At the HSE level, Cl on C's site next to Sc on Si's site in 4H-SiC (P63mc) (4H polytype, charge -1, spin 1/2, on the hexagonal site of C and the quasi-cubic site of Si, about C1 symmetry, nucleus: C with 4 Si at 1.84 to 1.90 Å, 1.84 Å from the atom with the most spin) shows a smallest-magnitude principal value of the ¹³C hyperfine tensor of 29.2 MHz, an intermediate-magnitude principal value of the ¹³C hyperfine tensor of 29.6 MHz, an A(¹³C) principal value (largest in magnitude) of 35.1 MHz and a core-polarization contribution to the ¹³C isotropic hyperfine coupling constant of -0.32 MHz.
According to r2SCAN on HSE06 geometries, Sc on Zr's site next to a vacancy of O in monoclinic ZrO2 (P21/c) (charge +2, spin 1/2, on the O site with 3 Zr at a mean 2.09 Å, about C1 symmetry, nucleus: O with 1 Sc at 2.17 Å and 2 Zr at 2.22 to 2.36 Å, with the most spin) (remark: in a test radical the isotropic part was over 25% off the all-electron value) has an isotropic ¹⁷O HFCC of -83.2 MHz and an anisotropic ¹⁷O hyperfine coupling constant b (A∥ = a + 2b) of -106 MHz.
According to r2SCAN+rVV10, one HF molecule in amorphous SiO₂ structure of typical density obtained via bond-switching moves (most stable site in a single supercell, center 2.63 Å from the nearest unperturbed host atom, shortest guest–host distance d(H–O) = 1.70 Å, static) (remark: the glass is a bond-switching model) has a highest harmonic normal-mode frequency of the gas species with the glass network fixed of 3580 cm^-1, a 2nd highest harmonic vibrational wavenumber of the guest in the rigid glass of 720 cm^-1, a 3rd largest harmonic wavenumber of the guest species with the host immobilized of 630 cm^-1, a 4th highest harmonic vibrational wavenumber of the guest in the rigid glass of 190 cm^-1, a 5th highest harmonic vibrational wavenumber of the guest in the rigid glass of 110 cm^-1 and a 6th highest harmonic vibrational wavenumber of the guest in the rigid glass of 70 cm^-1.
At the harmonic transition-state theory on optB88-vdW//rev-vdW-DF2 level, the reaction Mo(C6H6)* → Mo(cyclo[CCHCHCHCHCH])* + H* on Mo(321) (remark: the same calculation in rev-vdW-DF2 missed its lab check on barriers; an adsorbate's ring lies on the surface, and has nearly left its metal; the barrier may be too low, as DFT didn't follow the whole path) shows a log10(k_1/s⁻¹), forward step, T = 200 °C of 6.4, a log10(k_1/s⁻¹), forward step, T = 300 °C of 7.6, a log10(k_1/s⁻¹), forward step, T = 400 °C of 8.5 and a log₁₀(k_−1/s⁻¹), reverse step, per site with θ = 1 for each reacting adsorbate, T = 300 °C of 3.3.
At the B3LYP-D4/C-PCM level, the aqueous cleavage of the Si-C bond of SiF3-C2H5 (a cluster model of a low-k film, as made or after a plasma) by F⁻ (3 further explicit waters, etchant at 1 mol/L, associative path) (remark: this method missed its lab check) shows a Gibbs energy change at 25 °C on going from the structure at the foot of the ωB97M-V barrier to the one at its top of 140.5 kJ mol⁻¹.
According to optB86b-vdW on r2SCAN geometries, Ca migration by the vacancy mechanism in NbN (P-6m2) (on Nb's site, paired with a vacancy of Nb) (remark: the same calculation in r2SCAN missed its lab check; a structure wasn't relaxed in its final electronic state) has an activation energy for diffusion with a frozen-in vacancy concentration of 2.36 eV.
According to PBEsol on HSE06 geometries, a pair made of F substituting for O and Mg substituting for Ti in antiferrodistortive SrTiO₃ (charge 0, spin 1/2, on the O site with 4 Sr and 2 Ti at a mean 2.49 Å, about C1 symmetry, nucleus: O with 1 Ti at 1.84 Å, 1 Mg at 2.01 Å and 4 Sr at 2.72 to 2.85 Å, 2.78 Å from the atom with the most spin) (remark: this charge is never the stable one; some of the distortion may be the host's own) has an isotropic ¹⁷O HFCC of -5.50 MHz, an anisotropic ¹⁷O hyperfine coupling constant b (A∥ = a + 2b) of -10.2 MHz, an e²qQ/h for ¹⁷O of -1.40 MHz and an atomic spin population (Voronoi partitioning) of 0.065 electrons.
At the rev-vdW-DF2 level, the reaction Ni(CH2CHCH2)(Cp)* → Ni(CH2CHCH)(Cp)* + H* on Si-terminated NiSi2(111) precovered with 5.2 H per nm² (slab cell with a surface area of 1.15 nm²) (remark: this method missed its lab check on clean surfaces' barriers) shows an activation energy from the adsorbed reactant of 1.22 eV and an apparent activation energy relative to the gas-phase reactant of -0.33 eV.
According to r2SCAN+rVV10 + harmonic transition-state theory on rescaled r2SCAN geometries and vibrations, interstitial He diffusion in TiSi (Pnma) (along the fastest direction [010], He pressure of 1 bar, assuming a dilute solution and no compound formation) (remark: not checked against measurements) has a log10 permeability in atoms/(m·s) at 100 °C of -42.2, a log10 permeability in atoms/(m·s) at 400 °C of -16.4 and a log10 permeability in atoms/(m·s) at 800 °C of -4.4.
At the r²SCAN level, an O atom (bonded to 2 Ga and 1 Zn; 2.51 Å from the defect) at interstitial H (charge -1; as H on metal; nearest metals Zn at 1.7 Å, Ga at 1.7 Å, Zn at 2.5 Å, Ga at 2.9 Å and Ga at 3.1 Å) in non-crystalline Ga-Zn oxide of metal composition Ga:Zn = 5:1 (remark: not checked against measurements; a learned potential made the glass; usually not the lowest form at this charge; without the cell's charged background, about 0.2 eV higher per unit of positive charge; with the core hole its sign may differ) shows an O 1s BE shift (initial state only) vs. mean O BE of the defect-free film of -0.04 eV and an initial-state ΔBE(O 1s) vs. the same atom without the defect of -0.29 eV.
According to G0W0@ωB97X-D3(BJ)//ωB97X-D3(BJ), gaseous (CF3)2C=CH2 (name: hexafluoroisobutene) has an E_B of occupied level 1 (numbered from the HOMO, degenerate levels grouped) of 12.1 eV, an E_B of occupied level 2 (numbered from the HOMO, degenerate levels grouped) of 13.9 eV, an E_B of occupied level 3 (numbered from the HOMO, degenerate levels grouped) of 15.2 eV, an E_B of occupied level 4 (numbered from the HOMO, degenerate levels grouped) of 15.6 eV, an E_B of occupied level 5 (numbered from the HOMO, degenerate levels grouped) of 15.9 eV and an E_B of occupied level 6 (numbered from the HOMO, degenerate levels grouped) of 16.3 eV.
According to r²SCAN, a Ga atom (with a share of the trapped electrons; neighbours O at 1.87, 1.91 and 1.94 Å; nearest metal Zn at 2.46 Å; 1.51 Å from the defect) at an O vacancy with one H 2.1 Å away (charge -1; as H on metal; the missing O was bonded to 1 Ga and 3 Zn; the metals nearest to the vacant site are Ga at 1.5 Å, Zn at 1.7 Å, Zn at 1.8 Å, Zn at 2.0 Å and Zn at 3.3 Å) in a-In–Ga–Zn–O with cation ratio In:Ga:Zn = 1:1:2 (remark: such values missed their lab check; a learned potential made the glass; it may ionize in a larger cell; metals trap two of the electrons, and in HSE06 such forms are almost never as stable as charge +1; the sign means little, as η is near 1) has a C_Q (e²qQ/h) of ⁷¹Ga of -18.3 MHz and a η (EFG) of 0.96.
At the r2SCAN on HSE06 geometries level, a pair made of C substituting for N and Mg substituting for B in zinc-blende BN (charge +1, spin 1/2, about C1 symmetry, nucleus: N with 4 B at 1.55 to 1.58 Å, 2.39 Å from the atom with the most spin) (remark: probably depends on the cell's size; in a test radical the isotropic part was over 25% off the all-electron value) shows a ¹⁴N Fermi contact hyperfine constant of 4.71 MHz and a ¹⁴N anisotropic hyperfine constant b (A∥ = a + 2b) of 3.11 MHz.
At the r²SCAN level, an O atom (bonded to 1 In and 2 Ga; 3.33 Å from the defect) at an O vacancy (charge +2; the missing O was bonded to 1 In and 2 Ga; nearest metals In at 1.9 Å, Ga at 2.0 Å, Ga at 2.6 Å, Ga at 2.7 Å and In at 3.3 Å) in non-crystalline In-Ga oxide of metal composition In:Ga = 1:5 (remark: such values missed their lab check; a learned potential made the glass; includes a lasting rearrangement of the glass) shows a nuclear quadrupole coupling constant C_Q of ¹⁷O of 5.95 MHz and a η (EFG) of 0.04.
At the r²SCAN level, interstitial C at the coincidence interface of Si-terminated CoSi2(111) with β-Si3N4(0001) (one solute per 0.49 nm² of interface, lattice-matched at 4:1 surface cells with a 0° twist, mismatch strain of -1.2% and -1.2% taken up by Si₃N₄) (remark: not checked against measurements; an idealized interface, with no sites tried inside the Si3N4; it's nearly two separate defects in one place; depends on the coverage, as the cell is narrow) shows a segregation energy from its most stable form, which pushes one Co off its site into an interstice, in bulk CoSi2 (negative if bound) (most stable site) of -0.91 eV.
At the HSE06 at r2SCAN's lattice level, C on Al's site next to a vacancy of Al in α-Al2O3 (R-3c) (charge +3, C3 symmetry) (remark: the ground state's spin is unsure) shows a mean separation of the defect's carbon atom from 3 neighbouring oxygen atoms of 1.285 Å.